Measurements on CaTiO3 (Pnma) find a = 3.8 Å (perovskite, pseudocubic cell, true symmetry lower, on the paper's own axes) and a density of 4.1 g/cm³ (orthorhombic phase II, 298 K). Calculations on orthorhombic calcium titanium oxide with GGA-PBEsol yield a lattice parameter a of 5.442 angstrom, a b-axis lattice constant of 7.602 angstrom, a lattice parameter c of 5.344 angstrom, a crystal density of 4.084 g cm⁻³, a mean nearest-neighbour distance of 2.027 angstrom and a minimum atomic pair distance r_min of 1.949 angstrom.